berlinite (AlPO4) | LAK | average electron effective mass: 0.50 mₑ
Cd3 Mg1 Te5 Zn1 in Cm, no. 8, +2% (001) biaxial strain | DFT (r2SCAN) | average electron effective mass: 0.12 mₑ
AlSb in F-43m, +1% biaxial strain in the (111) plane | DFT-PBE | average electron effective mass: 0.16 mₑ [measured: unstrained AlSb (zincblende, F-43m): electron mass = 0.39 m_e]
RbCuTiN2 in P-4m2 | DFT-PBE | average electron effective mass: 0.43 mₑ
Re2O4Cl5 in P1, +1.5% biaxial strain in the (001) plane, other dimensions held | r2SCAN+rVV10 (remark: doubtful) | average electron effective mass: 4.56 mₑ
Ga1 In1 N2 in P3m1, no. 156 | LAK | average electron effective mass: 0.10 mₑ
W2SSe3, sheet, +1.6% uniaxial strain in its plane, at right angles to a shortest lattice vector, other dimensions held | DFT-PBEsol | average electron effective mass: 0.35 mₑ
Li2 Nb1 O6 Ta1 in R3, no. 146 | mBJ (remark: doubtful) | average electron effective mass: 2.01 mₑ
Ba2 O6 Pb1 Zr1 in P4/mmm, no. 123 | rSCAN | average electron effective mass: 0.22 mₑ
Ge1 O8 Zr3 in Pmmm, no. 47, under uniaxial strain of +2% in the [010] direction | DFT-PBE | average electron effective mass: 0.34 mₑ
Sc2CH2 in I-4m2, no. 119 | DFT (r2SCAN) | average electron effective mass: 1.93 mₑ
Rb3Ca2Cl7 in I4/mmm | DFT-PBEsol | average electron effective mass: 0.43 mₑ
GaVO4 in Cmmm, on the lattice of AlVO4 | LAK | average electron effective mass: 0.88 mₑ
Ge2Sc2SeTe4 in Cm | r2SCAN+rVV10 (remark: doubtful) | average electron effective mass: 0.72 mₑ
Mo1 Se8 W3 in Imm2, no. 44 | TPSS (remark: doubtful) | average electron effective mass: 0.48 mₑ
Al2 La1 Lu1 O6 in P4/mmm, no. 123, pressure: 10 GPa | r2SCAN+rVV10 | average electron effective mass: 0.49 mₑ
O6 Pb2 Sn1 Ti1 in P4mm, no. 99 | DFT-PBEsol | average electron effective mass: 0.48 mₑ
SrAl2HfO6 in R32, on the lattice of BaAl2HfO6 | DFT-PBEsol | average electron effective mass: 0.58 mₑ
Cl6 Ti1 Zn1 in R-3, no. 148 | DFT (LDA) (remark: doubtful) | average electron effective mass: 1.52 mₑ
Al1 Ga2 O6 Sc1 in R3, no. 146, under uniaxial strain of +2.4% in the [0001] direction | DFT-PBEsol | average electron effective mass: 0.37 mₑ
Ba2 Bi1 O6 Ta1 in I4/m, no. 87, with the lattice vectors of Sr2BiTaO6 | DFT-PBE | average electron effective mass: 0.55 mₑ
Ba1 Cs2 I6 Sn1 in P4/m, no. 83 | DFT-PBE | average electron effective mass: 0.23 mₑ
O4 Si1 Sn1 in Cmmm, no. 65, shear strain of +4.5% between the [001] and [010] directions | DFT (r2SCAN) | average electron effective mass: 0.30 mₑ
cubic double perovskite MgSr2TeO6 in Fm-3m | TPSS | average electron effective mass: 0.36 mₑ
As1 Bi1 S6 Sn1 Tl2 in P3, no. 143 | DFT (LDA) | average electron effective mass: 0.55 mₑ
Mo1 O4 W1 in P-6m2, no. 187, -1% (0001) biaxial strain | PBE+D3(BJ) | average electron effective mass: 0.65 mₑ
Ge2 N4 Sn1 in P21/m, no. 11 | PBE+rVV10L | average electron effective mass: 0.16 mₑ
Ge1 Hf1 O4 in Cmmm, no. 65 | DFT (LDA) | average electron effective mass: 0.32 mₑ
Li8 O1 S3 in Pm-3m, no. 221, +2.25% (001) biaxial strain | PBEsol+D3(BJ) | average electron effective mass: 0.51 mₑ
Ag3 As1 O3 in R3c, no. 161, -2% (0001) biaxial strain | DFT-PBEsol | average electron effective mass: 1.00 mₑ
O8 Si3 Sn1 in P2/m, no. 10, under uniaxial strain of +1.5% in the [001] direction | DFT-PBEsol | average electron effective mass: 0.41 mₑ
vacancy-ordered double perovskite Cs2SnCl6 | DFT-PBE | average electron effective mass: 0.68 mₑ